Within HSE06, V on Na's site in antifluorite Na2Se (space group Fm-3m) is found to have a charge-state transition level (+/2+) referenced to the VBM of 0.95 eV, a charge-state transition level (+/2+) under the CBM of 2.09 eV, a charge-state transition level (0/+) referenced to the VBM of 2.93 eV and a charge-state transition level (0/+) under the CBM of 0.11 eV.
A tungsten–yttrium defect pair (WHf–YZr) in ordered Hf0.5Zr0.5O2 (space group Pc) (ordered alloy structure) was studied in r2SCAN (remark: some electrons of W_Hf–Y_Zr(-5) may be the host's own; some electrons of W_Hf–Y_Zr(-7) may be the host's own; W_Hf–Y_Zr(-7) may not be converged), where its charge-state transition level (7-/5-) referenced to the VBM equals 4.71 eV.